DFT results

| Compound | Functional | Volume [Å^3/atom] |
|---|---|---|
| C14 Mn₂Zr | DFT (PBEsol) | 14 |